DFT-r2SCAN gives the Co-Cu-Al compound CoCuAl in I4mm (+1.5% [100] uniaxial strain, lateral dimensions fixed) a computed band gap E_g of 0.00 eV.

HSE12 predicts that Dy2RePt3Si4 (dysprosium rhenium platinum silicide) in P-4m2 has a computed band gap E_g of 0.00 eV.

DFT (LDA) gives the Fe-Zn-Al compound Fe2ZnAl in I4/mmm (ferromagnetically ordered) a computed band gap E_g of 0.00 eV.

DFT-HSE06 predicts that the W-Ru-Ni compound W3Ru2Ni in P4/mmm has a computed band gap E_g of 0.00 eV.

DFT-HSE06 gives Cu2HgPbS3Se in P1 (P1 order with 67% unlike pairs) a computed band gap E_g of 0.00 eV.

DFT (LDA) predicts that C7H4BrNO in P21 (at 4 GPa) has a computed band gap E_g of 2.41 eV.

HSE12s gives La4PTe3 in I4/mmm a computed band gap E_g of 0.00 eV.

rev-vdW-DF2 gives γ-MnS in P63mc (spins 90° spiral) (remark: doubtful: the gap is so narrow that the bands may be crossed or inverted) a computed band gap E_g of 0.12 eV.